{"formula": "K2BaSnI6 (potassium barium tin iodide)", "sg": "R3, no. 146", "case": "uniaxially strained by +0.8% along [11-20]", "xc": "DFT (r2SCAN)", "strain energy [meV/atom]": 0.093, "σ (uniaxial, tension positive) [GPa]": 0.078}
{"formula": "V4InSiC2", "sg": "P-6m2", "case": "on the lattice of V4InGaC2", "xc": "DFT (r2SCAN)", "density of electronic states g(E) within roughly 0.2 eV on either side of the Fermi level [states/eV per atom]": 0.607}
{"formula": "AlGaSnI6 (aluminum gallium tin iodide)", "sg": "R3, no. 146", "xc": "r2SCAN50", "calculated band-gap energy [eV]": 4.95}
{"formula": "Sc3RuPt2 intermetallic", "sg": "P4/mmm, no. 123", "xc": "vdW-DF2", "volume per atom [Å^3/atom]": 18.6}
{"formula": "In5PAs2Sb2", "sg": "Imm2, no. 44", "xc": "DFT (r2SCAN)", "lattice constant a [Å]": 4.417, "unit-cell edge length b [Å]": 22.06, "length of lattice vector c [Å]": 6.245, "calculated density [g/cm³]": 5.449, "mean NN distance [Å]": 2.651}
{"formula": "NiAu4Ag", "sg": "P4/mmm", "case": "+3% shear strain between [100] and [001]", "xc": "DFT (r2SCAN)", "remark": "without LO-TO splitting", "ω_max(Γ) [1/cm]": 213}
{"formula": "SrS2", "sg": "Immm", "xc": "DFT (r2SCAN)", "formation energy [eV per atom]": -1.58}
{"formula": "HgMnSe2 (mercury manganese selenide)", "sg": "R3m, no. 160", "xc": "hybrid DFT (HSE06)", "remark": "not the ground state", "highest spin moment of any atom [μ_B]": 4.601}
{"formula": "Hf2V3Pt intermetallic", "sg": "R-3m, no. 166", "case": "uniaxially strained by +0.75% along [0001]", "xc": "HSEsol+SOC", "calculated band-gap energy [eV]": 0.00}
{"formula": "CsK2Br3", "sg": "Immm", "case": "at 2 GPa", "xc": "revM06", "calculated min. direct gap [eV]": 7.008}
{"formula": "CdHgZn4S6 (cadmium mercury zinc sulfide)", "sg": "P3m1, no. 156", "xc": "DFT (PBEsol)", "CBM effective mass [mₑ]": 0.13}
{"formula": "1T-TaS2", "sg": "P-3m1, no. 164", "case": "+2.4% equibiaxial strain in (0001), other strain components zero", "xc": "rVV10", "lowest zone-centre optic mode frequency (negative when imaginary) [1/cm]": 183.6}